First-principles data

Formula  Symmetry  System  Method  Result  expt.
hexagonal Zr₄P₃Te  P-6m2, No. 187  wavelength: 633, thickness: 10  DFT (PBEsol)  least plasma energy over polarisations 3.20 eV; ratio of the second-greatest to the greatest of the three principal plasma energies 1; reflectance at 633 nm 49 %; plasmonic quality −ε1/ε2 at 633 nm 0.00; lightness L* 75; redness a* -1  -
MgUB2O7  Pbcm  -  r2SCAN meta-GGA  density 4.64 g/cm³; energy above competing phases -4 meV/atom; cohesive energy 6.53 eV/atom  density = 4.7 g/cm³ (orthorhombic, X-ray diffraction)
baddeleyite-type niobium oxynitride  -  -  r2SCAN with independent particles and HSE06's gap, at 589 nm  birefringence at 589 nm, if that lies below the direct gap 0.273; refractive index at 589 nm, if that lies below the direct gap 3.11  -
orthorhombic ReTc  Pmma, No. 51  -  r2SCAN meta-GGA  calculated band gap 0.00 eV  -
GaSe  C2/m  -  r2SCAN+rVV10  hole mass in the heaviest direction 1.22 mₑ; holes' distance to the next band at their edge 0.44 eV; electrons' least distance to the next band, among the states near their edge 0.43 eV; holes' least distance to the next band, among the states near their edge 0.27 eV; mean hole mass within the layers 1.13 mₑ  GaSe (phase not stated): hole mass = 0.5 m_e (density-of-states, approximate value, p-type, Hall constant)
triclinic NbP₅O₁₅  P1, No. 1  -  r2SCAN, of the electrons alone, at long wavelengths  refractive index 1.678; birefringence 0.115  -
cubic ThHf₂W₂Al₁₈  Fd-3m, No. 227  -  r2SCAN meta-GGA  net moment 0.00 μB per atom  -
monoclinic MgZnWN₃  Cc, No. 9  -  r2SCAN meta-GGA  volume 12.5 Å³ per atom  -
ilmenite CdSnO3  R-3  -  DD-RSH-CAM with spin-orbit coupling  calculated band gap 3.96 eV  band gap = 3.07 eV (ilmenite)
Sc3TlN  Pm-3m  -  DFT (PBEsol)  product of λ and the phonons' mean square energy 206 meV²; logarithmic mean energy of the phonons that couple 29.9 meV  -
cubic LiTl₂YF₆  Fm-3m, No. 225  -  DD-r2SCANH with spin-orbit coupling  calculated band gap 7.03 eV  -
cubic perovskite CsCdF3  Pm-3m  -  HSE06, on the structure from r2SCAN, of the electrons alone, at long wavelengths  refractive index in HSE06 1.556; birefringence in HSE06 0.000  -
CsCl-type LuZn  -  -  phonons alone in r2SCAN, at 300 K  mean free path of electrons at 300 K in r2SCAN 5.6 nm  -
tetragonal ZrNb  P4/mmm, No. 123  -  PBEsol, fully quasi-harmonic  mean linear thermal expansion at 300 K in the full quasi-harmonic approximation by PBEsol 5.6 10⁻⁶/K  -
monoclinic LuAs₂P₃  P2₁/m, No. 11  gap: G0W0, wavelength: 1064, thickness: 500  r2SCAN with independent particles and G0W0's gap  spread of the onset of absorption between polarisations 0.39 eV; limiting solar efficiency of a film 500 nm thick 12.5 %; electronic permittivity by independent particles 12.52  -
tetragonal Pd₂AgCd  I4/mmm, No. 139  -  r2SCAN with the coupling to phonons  Sommerfeld coefficient γ in r2SCAN 2.36 mJ/(mol K²)  -